DFT results

| crystal | space group | system | method | remark | result |
|---|---|---|---|---|---|
| ordered Cd$_{0.2}$Zn$_{0.8}$S | I$\bar{4}$ | (132) surface plane | band alignment in G0W0 (on r²SCAN's bands) | - | ionisation energy by G0W0 7.32 eV |
| ordered Mg$_{0.25}$Hg$_{0.75}$Te | P$\bar{4}$3m | (110) surface plane, against: CdTe | band alignment in G0W0 (on r²SCAN's bands) | - | ionisation energy by G0W0 5.96 eV; electron affinity by G0W0 5.16 eV; barrier for electrons from CdTe by G0W0 -0.67 eV; barrier for holes from CdTe by G0W0 -0.34 eV; limiting barrier from CdTe by G0W0 -0.67 eV |
| MgAl$_{2}$Se$_{4}$ | R$\bar{3}$m | (0001) surface plane | band alignment in G0W0 (on r²SCAN's bands) | - | ionisation energy by G0W0 6.32 eV; electron affinity by G0W0 3.45 eV |
| BaSe3 | P-421m | (101) surface | band alignment in G0W0 (on r²SCAN's bands) | about 0.8 eV more on a face of like energy | ionisation energy by G0W0 5.73 eV; electron affinity by G0W0 at the most stable face 3.45 eV |
| Bi$_{2}$SeS$_{2}$ | R$\bar{3}$m | (11$\bar{2}$0) surface plane | band alignment in G0W0 (on r²SCAN's bands) | - | ionisation energy by G0W0 5.82 eV; electron affinity by G0W0 4.47 eV |
| MgSiO3 post-perovskite | Cmcm | (112) surface | band alignment in G0W0 (on r²SCAN's bands) | - | ionisation energy by G0W0 9.53 eV; electron affinity by G0W0 at the most stable face 0.91 eV |
| ZnBeO$_{2}$ | Pna2$_{1}$ | (100) surface plane | band alignment in G0W0 (on r²SCAN's bands) | about 0.5 eV more on a face of like energy | ionisation energy by G0W0 8.34 eV; electron affinity by G0W0 at the most stable face 2.60 eV |
| Ba$_{3}$In$_{2}$O$_{6}$ | I4/mmm | (001) surface plane | band alignment in G0W0 (on r²SCAN's bands) | - | ionisation energy by G0W0 5.49 eV; electron affinity by G0W0 at the most stable face 3.01 eV |